Simulation summary

Task: estimate the PBEsol ΔSCF on HSE06 geometries result for an Al atom (bonded to 3 N at 1.89 to 1.95 Å; 1.8 Å from the defect's centre; 5.8 Å into the Al0.25Ga0.75N from the interface at the metal face (0001) of Al0.25Ga0.75N) at an N vacancy (charge 0; spin moment 1 μB; 5.8 Å into the Al0.25Ga0.75N from the interface at the N face (000-1) of Al0.25Ga0.75N) in a stack of Si3N4 on polar Al0.25Ga0.75N surfaces (remark: atoms' shifts narrowly missed their lab check; one small model of the interface; the frozen core made Al's shifts 12% off in test molecules).
Answer: initial-state component of the Al 2p binding-energy shift, referenced to the average peak position inside the pristine Al0.25Ga0.75N 0.48 eV and Al 2p final-state shift vs. the average peak position in the interior of the pristine Al0.25Ga0.75N -0.48 eV

Task: estimate the PBEsol ΔSCF on HSE06 geometries result for an Al atom (bonded to 1 F at 1.71 Å and 4 O at 1.82 to 2.05 Å; bonded to the added F; 2.2 Å into the amorphous Al2O3 from the interface) at an As dangling bond (backed by one As, one Ga and one In) with added F (charge -1; spin moment 1 μB; 0.2 Å into the In0.5Ga0.5As from the interface) in a stack of Al2O3/As-terminated In0.5Ga0.5As(001) (remark: atoms' shifts narrowly missed their lab check; one small model of the interface; the alloy is an ordered stand-in; the passivant doesn't stay bonded at the defect; the defect has rebonded away from its first site; the frozen core made Al's shifts 12% off in test molecules).
Answer: Al 2p binding energy shift due to initial-state effects, relative to the line averaged over the interior of the amorphous Al2O3 before the defect is introduced -0.78 eV and screening contribution to the Al 2p binding-energy shift with respect to the average inside the a-Al2O3 without the defect -0.06 eV